{"compound": "tetragonal rutile tin(IV) oxide", "system": "defect pair of Sb incorporated on the Sn sublattice and Al incorporated on the Sn sublattice, charge +1, spin 1/2, about C1 symmetry, nucleus: Sn with 6 O at 2.06 to 2.11 Å, 3.67 Å from the atom with the most spin", "method": "r2SCAN on HSE06 geometries", "remark": "the isotropic part lacks core polarization", "a_iso(¹¹⁹Sn) [MHz]": 34.1, "axial component b of the tin-119 hyperfine tensor (A∥ = A_iso + 2b) [MHz]": -0.45}